WMoGa (space group I4mm); DFT-PBEsol; electronic density of states near the Fermi level (within about 0.2 eV): 0.819 states/eV per atom; avg. Fermi velocity vF: 3.424 10⁵ m/s; Hill shear modulus: 98.07 GPa; E_VRH: 257.2 GPa; elastic constant C11: 346.4 GPa; elastic constant C12: 180.0 GPa
LiSrP (space group P6̄m2), under biaxial strain of +2.4% in the (112̄0) plane; SG4 (remark: without LO-TO splitting); maximum zone-center phonon frequency (no LO-TO splitting): 432 cm⁻¹